| formula | symmetry | functional | remark | mixing energy relative to TiInSn and TiTlSn in the Cmcm structure [meV/atom] |
|---|---|---|---|---|
| Ti4Tl3InSn4 | Cm | DFT (r2SCAN) | doubtful: the cell and its end members may not have kept one structure | 71.81 |